Computed values

ordered In₀.₅Ga₀.₅NbO₄ (P2, No. 3) by DFT-PBEsol → mean clamped-ion dielectric constant 5.394, orientationally averaged refractive index in the long-wavelength limit 2.323